First-principles data

Compound  Space group  Method  Total magnetic moment per atom [μB per atom]
LiAlCl<sub>4</sub>  I-4  r2SCAN meta-GGA  0.00
monoclinic Cs$_{3}$CuS$_{4}$Ti  C2, monoclinic  r2SCAN meta-GGA  0.00
TaNb2Pd2  I4/mmm  r2SCAN meta-GGA  0.00
CaSn  P4/mmm  r2SCAN meta-GGA  0.00
trigonal C$_{2}$Mg$_{2}$Th  P-3m1, trigonal  HSE06+D3  0.00
monoclinic CHg$_{2}$NS  Cm, monoclinic  r²SCAN+D4  0.00
hexagonal CdZn$_{5}$  P-6m2, hexagonal  DFT (PBEsol)  0.00
rhombohedral GaSe$_{3}$Si  R-3, rhombohedral  HSE06+D3  0.00
CuCd  Pm-3m  r2SCAN meta-GGA  0.00
tetragonal CaCd$_{2}$Sr$_{2}$  I4/mmm, tetragonal  DFT (PBEsol)  0.00
orthorhombic Ca$_{2}$Pd$_{2}$Zn  Immm, orthorhombic  r2SCAN meta-GGA  0.00
Zn2As3Br  Cc  HSE06 hybrid DFT  0.00
orthorhombic Al$_{9}$Ir$_{3}$Th$_{2}$  Cmcm, orthorhombic  r2SCAN meta-GGA  0.00
CaIrSb  Pnma  r2SCAN meta-GGA  0.00
trigonal LiNaTe$_{2}$Zn  P3m1, trigonal  r²SCAN+rVV10  0.00
LiMg2Pt3Sb3  Imm2  r2SCAN meta-GGA  0.00